DFT results

We ran r2SCAN+rVV10, averaged at 300 K on LiCdSb (lithium cadmium antimonide) [Pnma] and found that its mean hole effective mass mh* is 0.38 m0.
We ran r2SCAN+rVV10, averaged at 300 K on PbICl [Pnma] and found that its mean hole effective mass mh* is 1.73 m0.
When FeRbSeS [Immm] is calculated with r2SCAN+rVV10, averaged at 300 K, the mean hole effective mass mh* is 0.90 m0.
We ran r2SCAN+rVV10, averaged at 300 K on Y4N2S3 [C2/m] and found that its mean hole effective mass mh* is 0.79 m0.
We ran r2SCAN+rVV10, averaged at 300 K on In2Te3Se2 [Cmc2_1] and found that its mean hole effective mass mh* is 0.42 m0.
When NaNbSe2 (sodium niobium selenide) [P6_3/mmc] is calculated with r2SCAN, averaged at 300 K, the mean hole effective mass mh* is 0.76 m0.
We ran r2SCAN, averaged at 300 K on Ac3GaO6 (actinium gallium oxide) [Cmc2_1] and found that its mean hole effective mass mh* is 5.05 m0.
We ran r2SCAN+rVV10, averaged at 300 K on RbMnAs (rubidium manganese arsenide) [P4/nmm] and found that its mean hole effective mass mh* is 0.83 m0.